Simulation summary

Nb2Ni3Ga [P63/mmc], (10-11) surface by r²SCAN → surface energy 2.41 J/m²
RuV20Si4C7(131) surface [Cmm2] by r²SCAN → surface energy 2.71 J/m²
Ga3InSb4(100) surface [P-43m] by r2SCAN+rVV10 → surface energy 0.77 J/m²
L12 ScPd3 [Pm-3m], (221) surface by r²SCAN → surface energy 1.79 J/m²
SrIr2 [Fd-3m], (331) surface by r²SCAN → surface energy 1.43 J/m²
AlW(210) surface [Fd-3m] by r²SCAN → surface energy 2.60 J/m²
BiTlP2S6(10-1) surface [P21] by r2SCAN+rVV10 → surface energy 0.25 J/m²
BeTaB(10-11) surface [P-6m2] by r²SCAN → surface energy 3.49 J/m²
AuLaSrSi3(111) surface [Fmmm] by r²SCAN → surface energy 0.90 J/m²
Sc6BiLa17O36(001) surface [P1] by r²SCAN (remark: may be polar) → surface energy 1.19 J/m²
TiNb3Ni12 [Pmm2], (010) surface, no spin by r²SCAN → surface energy 2.70 J/m²
Hg4Cs3(114) surface [Immm] by r2SCAN+rVV10 (remark: perhaps lowered by a distortion) → surface energy 0.21 J/m²
Bi4As3Te(001) surface [Pm] by RPBE → surface energy 0.07 J/m²
WCo3 [P-6m2], (11-22) surface by r²SCAN → surface energy 2.20 J/m²
CeRhIn5 [P4/mmm], (112) surface by r²SCAN → surface energy 0.95 J/m²
Zr3As(310) surface [P42/n] by r²SCAN → surface energy 1.78 J/m²
Sc2SeS2 [C2/m], (001) surface by r²SCAN → surface energy 0.67 J/m²
defect chalcopyrite zinc aluminum selenide(101) surface by r²SCAN → surface energy 0.63 J/m²
Rh3SrSb2(201) surface [C2/m] by GGA-PBEsol → surface energy 1.21 J/m²
Cu7Be [Fm-3m], (331) surface by r²SCAN → surface energy 1.82 J/m²
CoLa2(20-1) surface [C2/m], non-spin-polarized by r²SCAN → surface energy 0.49 J/m²
Mg3Hg2Se5 [C2], (20-1) surface by r2SCAN+rVV10 → surface energy 0.57 J/m²
PtK2C2(10-10) surface [P-3m1] by r2SCAN+rVV10 → surface energy 0.36 J/m²
AgZn2GaO4 [I-42m], (112) surface by r²SCAN → surface energy 1.14 J/m²